Computed values

We ran LDA on CdNi4Hf [F-43m] and found that its theoretical electronic band gap is 0.00 eV.
We ran PBEsol on Cu6RhNi [P4/mmm] and found that its atomic volume is 11.6 Å3/atom.
We ran PBEsol on Mg2SeS [P-4m2] ([100] axis strained uniaxially by -2%) and found that its theoretical lowest direct bandgap is 2.626 eV.
We ran r²SCANh on PbMgP2 [I-42d] ([001] axis strained uniaxially by +1.6%) and found that its theoretical lowest direct bandgap is 1.204 eV and its median energy of optical transitions is 3.789 eV.
When Al9Mn3Y [C2/m] is calculated with SevenNet-0 (machine-learned potential), the modulus of rigidity (Hill average) is 30.21 GPa, the E_VRH is 81.37 GPa, the Poisson's ratio (Voigt–Reuss–Hill average) is 0.346, the polycrystalline P-wave velocity is 5.605 km/s, the S-wave velocity of the polycrystalline material is 2.716 km/s and the θD from elastic constants is 364.6 K.
We ran HSE06 on Mg2AgAlTe4 [I-42m] and found that its formation energy per atom is -0.76 eV atom⁻¹.
When BiAlPt2ZrHf [I-4] is calculated with revPBE0, the theoretical electronic band gap is 1.86 eV.
When AlMo3C2 MAX phase is calculated with PBEsol, the elastic stiffness constant C33 is 376.5 GPa, the elastic stiffness constant C44 is 120.3 GPa, the Poisson's ratio (Voigt–Reuss–Hill average) is 0.289, the polycrystalline P-wave velocity is 7.051 km/s, the S-wave velocity of the polycrystalline material is 3.838 km/s and the θD from elastic constants is 553.3 K.
We ran WC on Pt6TiGe6 [P6/mmm] (remark: doubtful: the average over energy may be far from the value at the Fermi level itself, and can even change the other way) and found that its near-Fermi-level density of states (DOS, window half-width ≈ 0.4 eV) is 0.653 states/eV per atom.
When Pd4MnTi3 [P4/mmm] ((001) in-plane biaxial strain of -2.4%) is calculated with PET-OMat-S (machine-learned potential), the E_strain is 6.098 meV/atom and the average in-plane stress (σxx + σyy)/2 (tensile > 0) is -2.430 GPa.
When ZrHf2SiC4 [P3m1] (P3m1-ordered, unlike-pair fraction 10%) is calculated with rSCAN (remark: doubtful: it includes the strain energy of another functional's geometry), the E_rel (reference: P3m1 ordering, 20% unlike pairs) is 0.517 meV/atom.
When KO4Cl [P42/nmc] is calculated with PBE0@PBE, the theoretical lowest direct bandgap is 8.395 eV. In experiments on KO4Cl (Pnma), the band gap is 6.0 eV (approximate value).
We ran r2SCAN on Cu2Ga2Sr3O5Se2 [I4/mmm] and found that its mass per unit volume is 6.061 g/cm3, its mean nearest-neighbor separation is 2.237 angstrom, its unit-cell edge length a is 3.919 angstrom, its unit-cell edge length c is 27.38 angstrom and its average of the 5 shortest interatomic distances from the Ga site is 1.957 angstrom.
We ran vdW-DF-cx on NaTe3 [C2/m] (remark: doubtful: it includes the strain energy of another functional's geometry) and found that its formation energy per atom is -0.29 eV atom⁻¹. Experiment gives NaTe3 (P-3c1) a formation enthalpy of -210.6 kJ/mol.
We ran HSE06 on ZrSc2Cd [P4/mmm] ((001) in-plane biaxial strain of +2.25%) and found that its theoretical electronic band gap is 0.00 eV.
We ran LDA on C5H3BrN2O2 [P1] (under an applied pressure of 4 GPa) and found that its effective mass of electrons is 1.51 m_e.
We ran MACE-MPA-0 (machine-learned potential) on Cu4ZrMg2Ge [P4/mmm] and found that its formation energy per atom is -0.07 eV atom⁻¹.
We ran r2SCAN on Co6Hf3B3Si2Ge [Fmm2] ((001) in-plane biaxial strain of -1.5%) and found that its atomic volume is 11.5 Å3/atom.
When CaMgHg2Al2 [P-3m1] is calculated with HSEsol, the theoretical electronic band gap is 0.00 eV.
When In3B2NAs4 [Imm2] is calculated with LDA (remark: doubtful: it includes the strain energy of another functional's geometry), the formation energy per atom is 0.23 eV atom⁻¹.
We ran r2SCAN on Al4AsSb3 [I-42m] and found that its effective mass of electrons is 0.24 m_e.
We ran DD-PBE0 on C10H6F6N2O2 [P-1] and found that its theoretical lowest direct bandgap is 5.748 eV.
We ran PBEsol on GaCuSiSe4 [C2] and found that its atomic volume is 22.5 Å3/atom.
When ZrHf5Se3 [R3] is calculated with MS-B86bl, the formation energy per atom is -0.74 eV atom⁻¹.
When LiGeBiTe3 [P3m1] is calculated with HSE06, the unit-cell edge length a is 4.304 angstrom, the unit-cell edge length c is 10.73 angstrom, the mass per unit volume is 6.476 g/cm3 and the mean nearest-neighbor separation is 2.979 angstrom.
We ran r2SCAN on Ta4Ru5Ag [C2/m] and found that its mass per unit volume is 14.15 g/cm3, its mean nearest-neighbor separation is 2.638 angstrom, its unit-cell edge length a is 14.47 angstrom, its lattice parameter b is 4.237 angstrom, its unit-cell edge length c is 5.420 angstrom and its angle β between the conventional lattice vectors a and c is 109.1 deg.
When NiLaLiSi [F-43m] is calculated with B3LYP, the theoretical electronic band gap is 1.16 eV.
When ZrInN2 [Fd-3m] is calculated with WC (remark: doubtful: it includes the strain energy of another functional's geometry), the energy relative to the ordered P4/mmm structure is 47.72 meV/atom.
We ran PBEsol on PdCoY2C [P4/mmm] ((001) in-plane biaxial strain of -1%) and found that its near-Fermi-level density of states (DOS, window half-width ≈ 0.2 eV) is 0.483 states/eV per atom, its E_strain is 3.183 meV/atom and its average in-plane stress (σxx + σyy)/2 (tensile > 0) is -2.901 GPa.
When NbW5Ta6 [Immm] is calculated with r²SCAN+rVV10, the atomic volume is 16.8 Å3/atom.
When MoBaSe3 [Pm-3m] is calculated with r2SCAN, the formation energy per atom is -1.02 eV atom⁻¹.
We ran r²SCAN+D3(BJ)-ATM on C24H20Si [P-421c] ((110) in-plane biaxial strain of -1%) and found that its mh* (harmonic average over directions) is 2.652 m_e.